First-principles data

crystal, symmetry, lab value, method, E_form [eV/atom]
monoclinic Mo2SiO6, P21, -, DFT-r2SCAN, -2.4
monoclinic Li5(O2)6, P2/m, -, DFT-r2SCAN, -0.8
monoclinic YOsO4, P21, -, DFT-HSE06, -2.2
cubic In4Si, P-43m, -, DFT-r2SCAN, 0.3
tetragonal FeGe2 (iron digermanide), P4/mmm, -, DFT-PBEsol, -0.1
tetragonal MoAgSi2, P4/nmm, -, DFT-r2SCAN, -0.1
monoclinic Be2AlGe2N5, P21, -, DFT-r2SCAN, -0.9
CaIrO3-type aluminium oxide, Cmcm, "Al2O3 (corundum, R-3c): formation enthalpy = -1675.7 kJ/mol (single crystal, 298.15 K, combustion calorimetry)", DFT-r2SCAN, -3.0
tetragonal CuNbPtS4, I-4, -, DFT-r2SCAN, -0.6
triclinic Co2B2O3Se3, P1, -, r2SCAN+rVV10, -1.4
orthorhombic MnCo2CuAl4, Cmmm, -, DFT-r2SCAN, -0.4
rhombohedral HfZrPd6, R-3m, -, DFT-r2SCAN, -0.8
monoclinic AgCu2Se2, P21/m, -, r2SCAN+rVV10, -0.1
tetragonal Cs4(OCN)Cl3, I4mm, -, DFT-r2SCAN, -1.7
trigonal BiGeSe4, P3, -, r2SCAN+rVV10, -0.3
trigonal ZnGaN2, P3m1, -, DFT-r2SCAN, -0.3